First-principles data

Formula	System	Theory	Remark	Lowest segregation energy, referenced to a substitutional site in bulk NiSi (negative values favour segregation) [eV]
MnP-type NiSi with Co substituted on Si sites at the (011) twin boundary	one solute per 0.66 nm² of boundary area	r²SCAN	not checked against measurements	0.14